ordered Ga<sub>0.75</sub>Al<sub>0.25</sub>P (No. 215), Zn<sub>i</sub>, ordered alloy
functional: DD-RSH-CAM
nearest-neighbour Zn–P distance, charge state +2: 2.40 Å